intermetallic PdAu$_6$Al$_2$ [C2/m] was studied in r²SCAN, where its number of electrons in occupied 4d states per Pd atom equals 9.4, its barycentre of the filled part of the Pd 4d band referenced to the Fermi energy equals -3.30 eV, its number of electrons in occupied 5d states per Au atom equals 9.7, its barycentre of the filled part of the Au 5d band referenced to the Fermi energy equals -4.94 eV, its number of electrons in occupied 3p states per Al atom equals 2.3 and its barycentre of the filled part of the Al 3p band referenced to the Fermi energy equals -4.71 eV.